| compound | system | theory | remark | log10 of the rate of crossing the barrier in s⁻¹ (from the gas at 1 Torr, per free site, 400 °C) | log10 of the rate of crossing the barrier in s⁻¹ (from the gas at 1 Torr, per free site, 600 °C) | log10 of the rate of crossing the barrier in s⁻¹ (from the gas at 1 Torr, per free site, 800 °C) | log10 of the rate of crossing the barrier in s⁻¹ (from the gas at 1 Torr, per free site, 1000 °C) | log10 of the rate constant of crossing the barrier in s⁻¹ (from the adsorbed state, 400 °C) | log10 of the rate constant of crossing the barrier in s⁻¹ (from the adsorbed state, 600 °C) |
|---|---|---|---|---|---|---|---|---|---|
| clean Si(001)-(2×1) | reaction GeH4(g) → GeH3* + H* (dissociative adsorption) at the two atoms of one dimer (bare Si and bare Si), slab model with a 2.36 nm² lateral cell | transition-state theory on rev-vdW-DF2//r2SCAN+rVV10 | r2SCAN+rVV10 missed its lab check on barriers | 2.8 | 2.9 | 2.9 | 3.0 | 9.7 | 10.2 |